an adlayer of acac on Ir(211), 1.09 nm² cell, acac: acetylacetonate / RPBE//rev-vdW-DF2 (remark: not checked against measurements; a forced packing, past saturation) / mean formation energy per adsorbate (4.6 per nm², against CH4(g), H2O(g) and H2(g)): 7.40 eV
a free-standing (011) film of 8 cation layers cut from monoclinic (P21/c) HfO2, with 5 H2O taken up on each face per 37 Å² cell / one-shot HSE06 on r²SCAN+rVV10 orbitals and geometries (remark: not checked against measurements; some molecules are loosely bound and turn easily; sensitive to the arrangement of H) / change in ionisation energy from the bare film (from the bulk band edge, mean of both faces): -0.91 eV
cubic SiC (3C, F-43m) doped with 4.5×10²⁰ cm⁻³ N (0.926% of the C sites), periodic array of neutral dopants, at the undoped r2SCAN lattice, no spin-orbit coupling / r2SCAN (remark: not checked against measurements) / shift on doping of the lowest level into which the conduction band edge splits: -0.066 eV / spectral weight of the lowest level into which the conduction band edge splits: 33 % / shift on doping of the second-lowest level into which the conduction band edge splits: -0.007 eV / spectral weight of the second-lowest level into which the conduction band edge splits: 67 %
amorphous In-Ga-O with In:Ga = 3:1, O atom (bonded to 3 In and 1 Ga; 2.91 Å from the defect) at an O vacancy holding one H (charge +1; as H on metal; the missing O was bonded to 1 In and 2 Ga; nearest metals Ga at 1.8 Å, Ga at 2.2 Å, In at 2.3 Å, In at 3.2 Å and Ga at 3.2 Å) / LAK on r²SCAN geometries (remark: such values missed their lab check; a learned potential made the glass) / quadrupole coupling C_Q of ¹⁷O: -1.64 MHz
initially clean AlN(10-10) with 9.7 adsorbed HCl molecules per nm², removal of one surface atom as NH3(g), 0.93 nm² cell / r²SCAN+rVV10 (remark: not checked against measurements; a rebuilt layer, which a real surface needn't reach; an upper bound) / removal energy (at the easiest site found, with any ligands taken from the surface): 2.62 eV
bare (0001)-oriented β-Si3N4 surface, band of the symmetric C-H stretch of CH3 bonded to C (3 modes per cell) at the reacting site after the step Hf(NEtMe)4 → Hf(NEtMe)3* + NEtMe*, 1.5 nm² cell / rev-vdW-DF2 (remark: not checked against measurements; the product may have lower forms) / infrared intensity (per cell, field normal to the surface): 40 km/mol
the transition state of the gas-phase protolysis B(CH3)3 + HCl → BCl(CH3)2 + CH4, singlet path / ωB97X-D3(BJ) / H-C distance (forming bond): 1.41 Å / H-C Mayer bond order (forming bond): 0.33
gas-phase dissociation NHEt⁺ (rearranged) → NEt + H⁺, parent molecule: ethylaminyl radical / ωB97M-V//ωB97X-D3(BJ) (remark: not checked against measurements) / dissociation energy at 0 K: 11.80 eV
a-SiO2 (4.1 OH/nm²), reaction [C5H12O2Si]H* + RuO4 → [C5H12O2Si]ORuO2(OH)* at a full inhibitor layer of trimethoxy(propyl)silane (bound by Si(nPr)(OMe)3 + H* → SiC5H13O2* + CH4O; 2.8 per nm²), less one molecule per cell,, 1.45 nm² cell, gas at 10 Pa / transition-state theory on HSE06-D3(BJ)//r²SCAN+rVV10 (remark: not checked against measurements; its electronic state is in doubt; one patch of a glass that a learned potential made; the slab has a lower form; with estimated vibrations) / log10 of the net rate per site in s⁻¹, ignoring competing reactions (150 °C): -2.8 / log10 of the net rate per site in s⁻¹, ignoring competing reactions (250 °C): -2.3 / log10 of the net rate per site in s⁻¹, ignoring competing reactions (350 °C): -1.9
V_O near the m-HfO2(001)/a-SiO2 interface, 0.7 Å into the monoclinic HfO2 from interface 1, at a site bonded to 2 Hf / HSE06 (remark: one site in one model; this method missed its lab check) / vertical level above valence band of monoclinic HfO2 (charge +2 to +1): 5.27 eV / relaxation energy after the vertical transition (charge +2 to +1): 1.36 eV / vertical level above valence band of monoclinic HfO2 (charge +1 to +2): 2.35 eV / relaxation energy after the vertical transition (charge +1 to +2): 1.57 eV / mass-weighted displacement ΔQ between the charge states (+2/+1): 5.8 amu^½ Å
the gas-phase ligand exchange BCl3 + Zn(C2H5)2 → BCl2CH2CH3 + Zn(C2H5)Cl / PBE0-D3(BJ)//ωB97X-D3(BJ) (remark: not checked against measurements) / reaction enthalpy at 298 K: -113.1 kJ/mol
gas-phase reaction e + TiFCl3 → TiFCl2 + Cl⁺ + 2e / ωB97M-V//ωB97X-D3(BJ) (remark: not checked against measurements) / thermochemical threshold energy at 0 K: 16.66 eV